Calculated properties

hydroxylated monoclinic ZrO2(-111), with 4.5 bridging OH per nm², H2 adsorbed on a full inhibitor layer of butanethiol (bound by BuSH + OH* → C4H9S* + H2O; 3.0 per nm²), 1.33 nm² cell by r2SCAN+rVV10 (remark: the reference surface relaxed to a lower form) => shortest adsorbate–surface H–Zr distance (H of the adsorbate, Zr of the surface) 2.47 Å, net QTAIM (Bader) charge of the adsorbed species 0.00 e